Computed values

According to PBEsol, Se on As's site in zinc-blende AlAs in F-43m (charge +1) has an on-site force constant of Se (in any direction) of 7.1 eV/Å².